Computed values

PBEsol run on rhombohedral SrCa2MgAu4 (10-10) surface in R-3m, #166, film 4.3 angstroms in thickness finished: density of states within about 0.2 eV of the Fermi level = 0.518 states/eV per atom
HSE06 run on trigonal Li2BaMnV2O8 in P-3, #147, neutral vanadium antisite on the Li site, 42 atoms/cell finished: mean outward shift of the defect site's first shell of neighbours = -0.073 Å, largest shift of a host atom = 0.102 Å
HISS run on CaLa2Pd2 in P4/mbm, (100) surface, 11.9 Å film finished: work function = 2.72 eV
PBEsol run on rhombohedral Na2ScAgF6 in R3, #146, neutral F self-interstitial (F_i), 30-atom cell, chemical potentials of the pure elements finished: defect formation energy = -0.94 eV
r²SCAN run on monoclinic Sc4GeS2 in P21/m, #11, neutral Sc antisite on the Ge site (Sc_Ge), 28 atoms/cell finished: density of states within about 0.4 eV of the Fermi level = 0.602 states/eV per atom
HISS run on monoclinic Ti2Fe3Pt4 (001) surface in C2/m, #12, film 15.3 angstroms in thickness finished: density of states within about 0.2 eV of the Fermi level = 0.308 states/eV per atom, spin polarisation near the Fermi level = 5.26 %, largest spin moment on one atom = 3.574 μB
SOGGA run on orthorhombic NbCo6Al5 in Cmmm, #65, neutral Co vacancy defect (Vac_Co) (next to 7 Al, 6 Co and 1 Nb), 36 atoms/cell finished: density of states within about 0.4 eV of the Fermi level = 0.587 states/eV per atom, spin polarisation near the Fermi level = 11.19 %, net spin moment of the cell = 3.251 μB, largest spin moment on one atom = 0.404 μB
r2SCAN+SOC run on monoclinic La2Lu2Te2SeS in P2/m, #10 finished: density of states within about 0.4 eV of the Fermi level = 0.428 states/eV per atom
LDA run on rhombohedral Sb2STe2 in R-3m, #166, Ge atom occupying a Sb lattice site (Ge_Sb), sublattice concentration 1/14 (remark: doubtful: it includes the strain energy of another functional's geometry) finished: substitution energy = 0.46 eV
r²SCAN run on Ti2Pd2In, (100) film, about 11 Å thick (on the ordered crystal's own axes), with Pt for the outermost Pd (remark: doubtful: the cells may be in different spin or electronic states, so their differences needn't come from the stated change) finished: work function = 3.90 eV
LDA run on ScZrIn, film with its surfaces parallel to the (100) planes, thickness ≈ 8 Å finished: work function = 3.36 eV
r²SCAN run on Zn5S2SeTe2 in R3m, neutral Zn vacancy (next to 3 S and 1 Se), 40-atom cell, from the pure elements finished: defect formation energy = 3.35 eV